First-principles data

| compound | space group | system | functional | remark | result |
|---|---|---|---|---|---|
| adsorbed SiH2Cl2 on clean GaP(110) | - | coverage 0.80 per nm², reacted: split into SiH2Cl (on P) and Cl (on Ga), 1 Si-Cl bond opened | rev-vdW-DF2//r2SCAN+rVV10 | the same calculation in r2SCAN+rVV10 missed its lab check; other products may be lower | reactive adsorption energy from the gas (negative if exothermic) -1.19 eV |
| m-HfO2 | - | vanadium substituting for hafnium, charge -2, spin 3/2, about C1 symmetry, nucleus: V with 6 O at 2.04 to 2.29 Å, part of the defect and with the most spin | PBEsol on HSE06 geometries | not checked against measurements | ⁵¹V nuclear quadrupole coupling constant (NQCC) 0.78 MHz |
| gaseous AlMe(OSiH3) | - | name: methyl(siloxo)aluminium | G0W0@ωB97X-D3(BJ)//ωB97X-D3(BJ) | not checked against measurements | vertical ionization energy from occupied level 7 (counted from the HOMO, degenerate levels as one) 14.2 eV; vertical ionization energy from occupied level 8 (counted from the HOMO, degenerate levels as one) 15.3 eV; vertical ionization energy from occupied level 9 (counted from the HOMO, degenerate levels as one) 18.4 eV; vertical ionization energy from occupied level 10 (counted from the HOMO, degenerate levels as one) 22.2 eV; vertical ionization energy from occupied level 11 (counted from the HOMO, degenerate levels as one) 29.9 eV |
| restructured amorphous Si3N4 with fluorine and NH | - | one impact of a neutral 5 eV O atom, incidence normal to the surface, impact site 0.1 Å from the uppermost Si atom, passing 0.69 Å from F sitting 0.6 Å above the top and 0.10 Å from Si sitting 0.8 Å below the top, target at 0 K | r2SCAN molecular dynamics | the total energy wasn't well conserved; one trajectory, not a mean; a learned potential made the glass | largest recoil energy imparted to any one silicon atom of the target 1.06 eV; largest recoil energy imparted to any one nitrogen atom of the target 1.75 eV; largest recoil energy imparted to any one fluorine atom of the target 1.51 eV; largest recoil energy imparted to any one hydrogen atom of the target 0.11 eV |
| amorphous Ga-Zn oxide (Ga:Zn = 5:1) | - | O atom (bonded to 2 Ga and 1 Zn; 3.68 Å from the defect) at interstitial H (charge -1; as a hydroxyl; nearest metals Zn at 2.3 Å, Ga at 2.3 Å, Ga at 2.4 Å, Ga at 2.7 Å and Ga at 3.0 Å) | r²SCAN | not checked against measurements; a learned potential made the glass; metals trap two of the electrons; includes a lasting rearrangement of the glass; without the cell's charged background, about 0.2 eV higher per unit of positive charge; with the core hole its sign may differ | initial-state chemical shift of the O 1s binding energy from its mean in the defect-free film 0.21 eV; initial-state O 1s core-level shift (CLS) from the same atom's binding energy in the pristine structure 0.53 eV |
| Zn2SnO4 (P4122), with 6.25% of Zn replaced by W (1.5 × 10^21 cm^-3) | - | ordered neutral dopants, site CN = 6 (O neighbors), undoped-host lattice (r2SCAN), site sym. 2, w/o SOC | LAK on r2SCAN geometries | not checked against measurements | mean energy of the majority-spin W d level in the conduction band above the valence band edge 2.59 eV; lower edge of the majority-spin W d band in the conduction band relative to the VBM 2.30 eV; top of the W d level for majority spin inside the conduction band, VBM-referenced 2.76 eV; occupancy of the W d level in the conduction band, majority spin 100 %; percentage of the majority-spin W d level in the conduction band residing on W 77 % |
| Si2N2O | - | lattice O atom given an initial recoil energy, sinoite, lattice axes ordered c < b < a, site with 2 bonds to Si, 200-atom cell, 0 K, primary knock-on directed roughly 3° off [100], 18° from the nearest bond direction, line passing 0.5 Å from the Si atom 1.6 Å ahead, single MD trajectory, recoil energy 35.7 eV | HSE06 on r2SCAN geometries | not checked against measurements | max. PE over trajectory frames (perfect lattice taken as zero) 28.08 eV |
| Be | P63/mmc | in tension along [10-10], other stresses relaxed | RPBE | not checked against measurements | critical engineering strain εc at peak tensile stress 20 % |